substitutional Cl at the O site in amorphous InGaZnO<sub>4</sub> (O site originally coordinated by Ga (1.83 Å) and three In (2.11, 2.18, 2.27 Å), E<sub>F</sub> at the CBM, referenced to ½Cl<sub>2</sub> and ½O<sub>2</sub>) was studied in r²SCAN (remark: a learned potential made the glass; not checked against measurements; one site in one model; a lower form of another sort isn't counted), where its formation energy of the defect in the +1 charge state equals 2.70 eV.

Within optB88-vdW//rev-vdW-DF2, SiH2SiH2 adsorbed on Mo(111) (remark: the same calculation in rev-vdW-DF2 missed its lab check) is found to have an E<sub>f</sub> (vs. SiH<sub>4</sub>(g), H<sub>2</sub>(g)) of -2.95 eV.

Within rev-vdW-DF2, tailed-C7 adsorbed on Ru(0001) (tailed-C7: a ring of six bare carbon atoms with a seventh on it) (remark: this method missed its lab check) is found to have an E<sub>f</sub> (vs. CH<sub>4</sub>(g), H<sub>2</sub>(g)) of 11.87 eV.

Within rev-vdW-DF2, Ir(211) with adsorbed Si<sub>2</sub> (remark: this method missed its lab check; some starts fell apart, so it may be short-lived) is found to have an E<sub>f</sub> (vs. SiH<sub>4</sub>(g), H<sub>2</sub>(g)) of -3.55 eV.